First-principles data

Task: estimate the PBEsol result for MnNaKH6 (space group F-43m) (remark: doubtful: the cell and its end members may not have kept one structure).
Answer: mixing enthalpy with respect to Fm-3m K2MnH6 and Fm-3m Na2MnH6 15.65 meV per atom